DFT results

* monoclinic HfO2, Ir interstitial, net spin 2 μB at charge +5 and 1 μB at charge +4: HISS (remark: an unsure charge correction; such values missed their lab check) emission width at 0 K (electron capture at charge +5) 0.52 eV